{"formula": "CaPt5", "sg": "P6/mmm, No. 191", "xc": "r²SCAN", "theoretical bandgap energy [eV]": 0.00}
{"formula": "InWO4", "sg": "Cmmm, No. 65", "xc": "HSE06", "theoretical bandgap energy [eV]": 1.82}
{"formula": "Ba4In2Te2Se5", "sg": "P4/mbm, No. 127", "xc": "HSE06", "theoretical bandgap energy [eV]": 2.71}
{"formula": "Sr2TaO3N", "sg": "Immm, No. 71", "xc": "HSE06", "theoretical bandgap energy [eV]": 1.84}